{"compound": "clean Cu(111)", "system": "inhibitor layer of tris(dimethylamino)(methyl)silane (bound by SiMe(NMe2)3 → SiC7H20N3* + ½ H2), 1.48 nm² periodic slab model", "method": "r2SCAN+rVV10", "remark": "this method missed its lab check on layers' densities and losses; this layer may not form", "differential reaction energy per molecule between coverages of 0 and 0.7 nm⁻² [eV]": -0.23, "differential reaction energy per molecule between coverages of 0.7 and 1.3 nm⁻² [eV]": -0.26}
{"compound": "pristine m-HfO2(-111)", "system": "ordered monolayer of the alcohol C10H5F17O (R-OH → RO* + H*, R = 1H,1H,2H,2H-perfluorodecyl, H* on a surface anion)", "method": "BEEF-vdW on rev-vdW-DF2 geometries", "remark": "not checked against measurements; a small difference, which magnifies errors; at one density or more, protons moved, so the layer isn't quite the equation's product", "reaction energy per additional molecule as coverage goes from 2.29 to 3.44 nm⁻² (negative if favourable) [eV]": -1.7}
{"compound": "amorphous SiO2 with 4.1×10¹⁴ OH/cm²", "system": "inhibitor layer of (tert-butyl)(dimethylamino)dimethylsilane (bound by SiMe2(tBu)(NMe2) + H* → SiC6H15* + C2H7N), 1.45 nm² periodic slab model", "method": "ωB97M-V//r2SCAN+rVV10", "remark": "r2SCAN+rVV10 missed its lab check on layers' densities and losses; one patch of a glass that a learned potential made; the slab has a lower form", "differential reaction energy per molecule between coverages of 0 and 0.7 nm⁻² [eV]": -1.20, "differential reaction energy per molecule between coverages of 0.7 and 1.4 nm⁻² [eV]": -1.10, "differential reaction energy per molecule between coverages of 1.4 and 2.1 nm⁻² [eV]": -0.86, "differential reaction energy per molecule between coverages of 2.1 and 2.8 nm⁻² [eV]": -0.36}
{"compound": "clean W(110)", "system": "ordered monolayer of the phosphonic acid C6H6F9O3P (R-PO(OH)2 → RPO3H* + ½ H2, R = 1H,1H,2H,2H-perfluorohexyl)", "method": "BEEF-vdW on rev-vdW-DF2 geometries", "remark": "not checked against measurements; a small difference, which magnifies errors", "reaction energy per additional molecule as coverage goes from 2.36 to 2.83 nm⁻² (negative if favourable) [eV]": -2.8, "reaction energy per additional molecule as coverage goes from 2.83 to 3.54 nm⁻² (negative if favourable) [eV]": -3.0}
{"compound": "clean Mo(110)", "system": "inhibitor layer of methanesulfonic acid (bound by MeSO3H → CH3SO3* + ½ H2), 1.54 nm² periodic slab model", "method": "optB88-vdW//r2SCAN+rVV10", "remark": "r2SCAN+rVV10 missed its lab check on layers' densities and losses", "differential reaction energy per molecule between coverages of 0 and 0.7 nm⁻² [eV]": -2.60, "differential reaction energy per molecule between coverages of 0.7 and 1.3 nm⁻² [eV]": -2.62, "differential reaction energy per molecule between coverages of 1.3 and 2 nm⁻² [eV]": -2.67, "differential reaction energy per molecule between coverages of 2 and 2.6 nm⁻² [eV]": -2.54, "differential reaction energy per molecule between coverages of 2.6 and 3.3 nm⁻² [eV]": -2.62, "differential reaction energy per molecule between coverages of 3.3 and 3.9 nm⁻² [eV]": -2.71}
{"compound": "bare (100) face of TiN", "system": "inhibitor layer of pyrrole (bound by pyrrole → C4H4N* + ½ H2), 1.78 nm² periodic slab model", "method": "r2SCAN+rVV10", "remark": "this method missed its lab check on layers' densities and losses", "differential reaction energy per molecule between coverages of 0 and 0.6 nm⁻² [eV]": -1.28, "differential reaction energy per molecule between coverages of 0.6 and 1.1 nm⁻² [eV]": -1.31, "differential reaction energy per molecule between coverages of 1.1 and 1.7 nm⁻² [eV]": -1.22, "differential reaction energy per molecule between coverages of 1.7 and 2.2 nm⁻² [eV]": -1.27, "differential reaction energy per molecule between coverages of 2.2 and 3.4 nm⁻² [eV]": -1.11, "differential reaction energy per molecule between coverages of 3.4 and 3.9 nm⁻² [eV]": -0.70}
{"compound": "clean (0001) facet of α-phase Al2O3", "system": "ordered monolayer of the alcohol C8H18O (R-OH → RO* + H*, R = octyl, H* on a surface anion)", "method": "rev-vdW-DF2", "remark": "not checked against measurements; a small difference, which magnifies errors; at one density or more, protons moved, so the layer isn't quite the equation's product; at one density or more, a surface atom has sunk, which raises the work function, and another form may be as low", "reaction energy per additional molecule as coverage goes from 2.56 to 3.41 nm⁻² (negative if favourable) [eV]": -2.3, "reaction energy per additional molecule as coverage goes from 3.41 to 5.11 nm⁻² (negative if favourable) [eV]": -2.2}
{"compound": "amorphous Si3N4 with 4.3 NH2 and 4.3 NH per nm²", "system": "inhibitor layer of octylphosphonic acid (bound by OctPO3H2 + NH2* → PC8H18O3* + NH3), 1.16 nm² cell", "method": "ωB97M-V//r2SCAN+rVV10", "remark": "r2SCAN+rVV10 missed its lab check on layers' densities and losses; one patch of a glass that a learned potential made; the slab has a lower form", "differential reaction energy per molecule between coverages of 0 and 0.9 nm⁻² [eV]": -1.92, "differential reaction energy per molecule between coverages of 0.9 and 1.7 nm⁻² [eV]": -2.34, "differential reaction energy per molecule between coverages of 1.7 and 2.6 nm⁻² [eV]": -1.82, "differential reaction energy per molecule between coverages of 2.6 and 3.4 nm⁻² [eV]": -1.13, "differential reaction energy per molecule between coverages of 3.4 and 4.3 nm⁻² [eV]": -1.85}